First-principles data

| formula | space group | method | result |
|---|---|---|---|
| Ag2Au3Zn8 | C2/m | DFT (r2SCAN) | EFG asymmetry parameter η at the Ag site 0.08 |
| MgCuAu2 | P4/mmm | DFT (r2SCAN) | EFG asymmetry parameter η at the Au site 0.00; Au quadrupolar coupling constant CQ (absolute value) 75.2 MHz; highest Au NQR frequency 37.6 MHz |
| HgBeTe2 | P-4m2 | r2SCAN+rVV10 | EFG asymmetry parameter η at the Te site 0.54 |
| HfPtSi2 | Cmcm | DFT (r2SCAN) | EFG asymmetry parameter η at the Hf site 0.87; principal component of the electric field gradient at the platinum site -11.4 ×10²¹ V/m²; EFG asymmetry parameter η at the Pt site 0.05 |